Calculated properties

Q: What does r2SCAN+D3(BJ) give for a (0001)-oriented surface of MgAg₃Ga₃ (space group #148) (10.4 Å thin film)?
A: The calculated E_gap is 0.0 eV.

Q: What does MS0 give for Ag₄In₄Te₇Se (space group #1) (remark: doubtful: the gap is so narrow that the bands may be crossed or inverted)?
A: The calculated E_gap is 0.1 eV.

Task: estimate the r2SCAN+SOC result for a (110)-oriented surface of Zr₄Zn₃Al (space group #123) (10.8 Å thin film).
Answer: density of electronic states g(E) within roughly 0.2 eV on either side of the Fermi level 0.946 states/eV per atom

Q: What does hybrid DFT (HSE06) give for Ca₃PClIBr (space group #47)?
A: The calculated E_gap is 2.3 eV.

Q: What does DFT (PBEsol) give for Ti₆NO (space group #163)?
A: The average volume per atom is 13 Å^3/atom.

Task: estimate the optB88-vdW result for the (010) surface of ScZr2In3 (space group Cmmm) (13.3 Å film) (remark: doubtful: it includes the strain energy of another functional's geometry).
Answer: surface energy σ 1.4 J/m²

Task: estimate the hybrid DFT (HSE06) result for a (100)-oriented surface of TiNb₂Si₂ (space group #127) (10.0 Å thin film).
Answer: density of electronic states g(E) within roughly 0.2 eV on either side of the Fermi level 0.550 states/eV per atom

Q: What does r2SCAN+rVV10 give for a sheet of Sb3Se4 (space group R-3m) (1 layer) (remark: doubtful: it includes the strain energy of another functional's geometry)?
A: The enthalpy of formation is -0.1 eV per atom.

Q: What does hybrid DFT (HSE06) give for the (11-20) surface of Nb2GaC MAX phase (space group P63/mmc) (4.7 Å film)?
A: The density of electronic states g(E) within roughly 0.2 eV on either side of the Fermi level is 0.325 states/eV per atom.

Q: What does evGW@r2SCAN give for TeSe₃O₈ (space group #6)?
A: The median photon energy hν for optical transitions is 9.223 eV.

Q: What does DFT (r2SCAN) give for a (100)-oriented surface of NbNi₈ (space group #139) (7.5 Å thin film) (remark: doubtful)?
A: The surface energy σ is 2.5 J/m².

Q: What does DFT (r2SCAN) give for a (010)-oriented surface of Pb₄SnS₄Se (space group #44) (5.9 Å thin film)?
A: The IP is 4.5 eV.

Q: What does HSEsol give for NaLiBe2P2 (space group P-3m1)?
A: The calculated E_g (direct) is 2.681 eV and the hole effective mass (harmonic mean over directions) is 0.431 m_0.

Task: estimate the vdW-DF result for a Ta_Mg center in antifluorite dimagnesium germanide (space group #225) (1/32 substitution) (remark: doubtful: the moment doesn't fit the electron count, so bands are partly filled on this k-mesh).
Answer: cell spin magnetic moment 1.296 μ_B and largest on-site spin moment 0.757 μ_B

Task: estimate the DFT (PBEsol) result for Mg₃Zn₄CdS₂Se₂Te₄ (space group #1).
Answer: enthalpy of formation -0.7 eV per atom

Q: What does r2SCAN+rVV10 give for a Ni_Co center in MoCoGa (space group #216) (1/8 substitution) (remark: doubtful)?
A: The ΔE_sub is 0.4 eV.

Task: estimate the DFT (r2SCAN) result for Fr₅Cl₂I₃ (space group #12).
Answer: enthalpy of formation -1.9 eV per atom

Q: What does mBEEF give for a C_N center (next to 6 Ta) in Ta₂MoN₃ (space group #187) (1/12 substitution)?
A: The density of electronic states g(E) within roughly 0.4 eV on either side of the Fermi level is 0.269 states/eV per atom.

Task: estimate the WC result for a Moᵢ× center in MoPt₂Si₃ (space group #26) (pure-element reservoirs, 24-atom supercell) (remark: doubtful: it includes the strain energy of another functional's geometry).
Answer: ΔE_f 4.1 eV

Q: What does DFT (PBEsol) give for a (001) thin film of Sr₃Rh₄Zn₂ (around 8 Å in thickness, indices relative to the ordered structure's axes, outermost Rh exchanged for Ir)?
A: The spin polarisation near the Fermi level is -11.72 % and the largest on-site spin moment is 0.249 μ_B.

Task: estimate the DFT (r2SCAN) result for the (11-20) surface of BaZnGe (space group P63/mmc) (8.8 Å film).
Answer: electron affinity 2.8 eV

Q: What does HSE06+D3 give for a sheet of GaBNP (space group C2/m) (5 layers)?
A: The energy of cleavage is 0.4 J/m².

Task: estimate the DFT (r2SCAN) result for a neutral Ge-on-Al antisite in Co2Al2Ge (space group P-3m1) (30-atom cell).
Answer: average outward displacement of the defect's nearest neighbors 0.003 angstrom and largest displacement magnitude among host-lattice atoms 0.070 angstrom

Task: estimate the DFT (PBEsol) result for TiSiO₄ (titanium orthosilicate) (space group #216).
Answer: static k value 5
As measured, Ti0.5Si0.5O2 (alloy) has a static permittivity of 23 (sol-gel film calcined at 600 C, 0.5 kHz to 13 MHz, approximate).